First-principles data

O-deficient site (V_O) with 2 H added, close to the a-Al$_2$O$_3$/a-InGaZn$_4$O$_7$ interface, 1.9 Å into the amorphous Al2O3 from interface 1 by hybrid DFT (HSE06) (remark: one site in one model; a lower structure may be missing; the passivant doesn't stay bonded at the defect; its depth differs with its charge; not checked against measurements) → binding energy (positive if bound) relative to 2 separate atoms of interstitial H 4.5 Å into the amorphous Al$_2$O$_3$, Fermi level at the VBM of amorphous InGaZn$_4$O$_7$ -1.61 eV, E$_B$ (bound if positive) relative to 2 separate interstitial H atoms at 4.5 Å in a-Al$_2$O$_3$, for E$_F$ = E$_{midgap}$(a-InGaZn$_4$O$_7$) -1.61 eV
H2S adsorbed on fluorinated α-Al2O3(0001), with 15.3 bridging F per nm², coverage 0.73 per nm², intact by RPA+rSE@PBEsol//r²SCAN+rVV10 (remark: not checked against measurements) → adsorption energy, negative when adsorption is favourable -0.13 eV
hydroxylated monoclinic ZrO2(-111), with 4.5 bridging OH per nm², after replacing 4.5 OH per nm² by Br, reaction OH(surface) + HBr(g) → Br(surface) + H2O(g), 1.33 nm² cell by RPBE//r²SCAN+rVV10 (remark: not checked against measurements) → mean energy change of the reaction on going from zero to this coverage -0.24 eV, coverage-averaged reaction energy, 3.0 nm⁻² → this coverage 0.10 eV
gaseous HfCpF3, name: (cyclopentadienyl)trifluorohafnium by r²SCAN-D4//ωB97X-D3(BJ) (remark: not checked against measurements; the ion is at best metastable) → first VDE of the corresponding monoanion 1.31 eV
the gas-phase ligand exchange SiBr4 + AlH3 → SiHBr3 + AlH2Br by ωB97X-D3(BJ) → Si-H distance (new bond, first product) 1.47 Å, Mayer bond order between the newly bonded Si and H atoms in the first product 0.94, Hirshfeld charge of Si in the first product 0.28 e, length of the newly formed Al–Br bond in the second product 2.25 Å, Mayer bond order (MBO) of the newly formed Al–Br bond in the second product 1.18, Hirshfeld charge on Al in the second product 0.49 e
a-SiO$_2$ (4.1 OH/nm²), reaction C4H11O2Si* + H* → C4H10 + H2O2Si* at a full inhibitor layer of butyltrihydroxysilane (bound by Si(nBu)(OH)3 + H* → SiC4H11O2* + H2O; 2.8 per nm²), 1.45 nm² cell by transition-state theory on optB88-vdW//r²SCAN+rVV10 (remark: r2SCAN+rVV10 missed its lab check on layers' densities and losses; a higher saddle may lie on the way; one patch of a glass that a learned potential made; the slab has a lower form; with estimated vibrations) → log10 of the first-order rate constant of the forward reaction in s⁻¹ at 250 °C -11.7
a-InZnO (In:Zn = 1:3), H atom (of a hydroxyl; nearest O at 0.989 and 1.77 Å; its O has Zn at 2.01 Å (which has 4 O), Zn at 2.23 Å (4 O), Zn at 2.32 Å (4 O), In at 2.47 Å (6 O)) at an O vacancy holding two H (charge +2; as one H on metal and a hydroxyl; the missing O was bonded to 2 In and 2 Zn; nearest metals Zn at 1.8 Å, Zn at 2.3 Å, In at 2.5 Å, In at 2.6 Å and Zn at 2.8 Å) by DFT (r2SCAN) (remark: such values missed their lab check, which had only other elements; a learned potential made the glass) → ²H C_Q 0.219 MHz, EFG asymmetry parameter η 0.10
lone molybdenum (Mo) atom on free-standing pristine monolayer 1H-MoS$_2$, lattice stretched 2% in both in-plane directions, at the transition state for passing through by r²SCAN+rVV10 → vertical distance from the sheet midplane 0.31 Å, Q$_B$(Mo) 1.08 e, Hirshfeld moment on Mo 0.06 μ_B, total magnetization 2 μ_B, nearest-neighbor Mo–S distance 2.39 Å, d(Mo-Mo)_min 2.41 Å
gaseous HfEt(NMe2)3 by PBE0-D3(BJ) → distance from the central Hf to the ligand C atom 2.243 Å, distance from the central Hf to the ligand N atom 2.025 Å, IAO atomic charge at the Hf center 1.36 e, net atomic charge of the central hafnium atom by Bader partitioning 2.38 e
gas-phase DI process e⁻ + WCl$_2$(OH) → 2e⁻ + WCl$_2$⁺ + OH by CCSD(T)//ωB97X-D3(BJ) (remark: not checked against measurements) → reaction threshold energy from thermochemistry at 0 K 12.79 eV
the gas-phase ion-pair formation e⁻ + GeH2F → GeH2⁺ (as loosely held pieces) + F⁻ + e⁻ by CCSD(T)//ωB97X-D3(BJ) (remark: not checked against measurements) → reaction threshold energy from thermochemistry at 0 K 9.74 eV
cobalt (Co) (P6$_3$/mmc), random substitution of cobalt by silicon, 6.2 per 100 lattice sites, begun with parallel moments by LDA on PBEsol geometries → mean absolute local magnetic moment 1.29 μ_B, highest absolute value of the atom-resolved magnetic moments m$_i$ 1.52 μ_B
gas-phase reaction Ru(EtCp)2 + H2 → Ru(EtCp)H + EtCpH by PBE0-D3(BJ) (remark: not checked against measurements; the saddle lies below the separated products; oxidative addition wasn't searched) → single-step enthalpy of the transition state relative to separated reactants at 298 K 268.7 kJ mol⁻¹, entropy of the transition state relative to the separated reactants at 298 K and 1 bar, single step -98 J/(mol K)
isolated neutral Au–Tl atom pair, lowest electronic state found, classical scattering by the repulsive part of the potential, Tl striking Au at rest, by laboratory energy by scalar-relativistic r²SCAN (remark: not checked against measurements) → nuclear stopping power per unit atomic number density at 204 eV 630 eV Å², nuclear stopping power per unit atomic number density at 611 eV 1260 eV Å², nuclear stopping power per unit atomic number density at 2038 eV 2460 eV Å², nuclear stopping power per unit atomic number density at 6113 eV 4260 eV Å²
CH$_3$CHCHC* dissociation to CH$_2$CHCHC* + H* at the (111) surface of rhodium by r²SCAN+rVV10//rev-vdW-DF2 (remark: not checked against measurements; the slab's lower magnetic state isn't used) → reaction energy at infinite separation of the adsorbed species -0.44 eV
reaction IrO(Cp)* → IrO* + (Cp)* on Ir(211) by r²SCAN+rVV10//rev-vdW-DF2 (remark: this method puts whole depositions too far uphill) → reaction energy at infinite separation of the adsorbed species -1.02 eV